Simulation summary

With r2SCAN+rVV10, we obtain for the (111) surface of Ni5Se8 [F-43m] (no spin) a surface energy per unit area of 0.7 J/m^2. With r2SCAN+rVV10, we obtain for the (102) surface of ZnInGaSe4 [I-4] a surface energy per unit area of 0.7 J/m^2.